formula & symmetry & system & functional & remark & result & measured \\
\hline
Mo((CH3)3CN)2(N(CH3)2)2 adsorbed on Mo(110) precovered with 9.1 CO per nm² & - & 1.75 nm² cell & RPBE//rev-vdW-DF2 & the same calculation in rev-vdW-DF2 missed its lab check on clean surfaces; it binds differently on the clean surface & adsorption energy difference from the bare surface (positive if weaker) 2.37 eV & - \\
C & P63/mmc & (11-20) surface, graphitic structure, 16.0 Å slab, relaxed in the 1×1 cell, cut between atomic planes 1.23 Å apart, for the C atom 0.90 Å below the outermost atom & r²SCAN+rVV10 & may depend on the slab's thickness; the clean faces are a reconstruction, which may need heat to form & outward relaxation relative to the bulk-terminated position -0.03 Å; in-plane displacement from the bulk position 0.29 Å; net Bader charge -0.05 e; d_min(C-C) 1.404 Å & - \\
Ti(OiPr)4 adsorbed on fluorinated bixbyite In2O3(111), with 3.4 bridging F per nm² & - & coverage 0.56 per nm², intact & RPBE-D3//r²SCAN+rVV10 & not checked against measurements; a bond of the surface opens & adsorption energy (negative if bound) -1.91 eV & - \\
excess oxygen atom in a-Ru50Ti50 & - & in one cell, at the highest saddle of the easiest endless path, with nearby atoms Ti 2.01, Ti 2.05, Ru 2.08, Ti 2.13, Ru 2.31 Å away, without zero-point energy & DFT (r2SCAN) & not checked against measurements; for H in metallic glasses such barriers are mostly above the measured ones; a learned potential made the glass & per-atom activation energy of the permeation coefficient with spin-triplet O2 gas as the reference -2.39 eV; energy barrier to diffusion E_diff 2.23 eV & - \\
low-cristobalite SiO2(101) carrying 4.9 single silanol (≡Si–OH) sites per nm² & - & etch step (*CH2)Si(CH3)3 + H2O(g) → *CH3 + Si(CH3)3(OH)(g) (H2O breaking the last Si-C back bond), 1.63 nm² cell & HSE06-D3(BJ)//r²SCAN+rVV10 & - & bottom of the slab's unoccupied states relative to vacuum at the end of the step, with any evolved gas removed -1.27 eV & - \\
Ge & - & substitutional Cd (CdGe), in its lowest form at each charge & DD-r²SCAN & - & (0/-1) defect level above the top of the valence band 0.07 eV; pressure derivative of the (0/-1) level position above the valence-band maximum 2 meV/GPa; pressure coefficient of the energy separation from the (0/-1) level up to the CBM 47 meV/GPa & Ge (Fd-3m): defect level above the valence band 0.05 eV (for Cd, acceptor, first of two levels) \\
reaction IrCp(CO)2* + O* → Ir(cyclo[CCHCHCHCH])(CO)2* + OH* on Ir(111) precovered with 5.0 O per nm² & - & 1.61 nm² cell & RPBE//rev-vdW-DF2 & an adsorbate's ring lies on the surface, and has nearly left its metal & activation energy relative to the separately adsorbed reactants 0.94 eV & - \\
surface dissociation step RuF4* + * → RuF3* + F* on Al/Ru-terminated RuAl(110) & - & - & rev-vdW-DF2 & - & r(Ru···F) of the scissile bond in the transition structure 2.43 Å; ν_imag of the transition state (magnitude, slab frozen) 83 cm^-1; net Bader charge of the adsorbate at the transition state -2.19 e; ZPE difference between transition state and initial state -0.01 eV & - \\